oxygen interstitial in an amorphous HfO₂ capacitor stack with TiN(001) electrodes and 5.2 additional O atoms per nm² (separation of 1.5 Å from the electrode's top atomic plane facing interface 1, areal concentration 8.6×10¹³ cm⁻²) was studied in r2SCAN meta-GGA (remark: one site in one model; includes another atom's leaving its site; includes a wider rearrangement of the stack; not checked against measurements), where its formation energy at the Fermi energy of the electrode, using the O₂ molecule as the chemical potential reference equals -1.84 eV.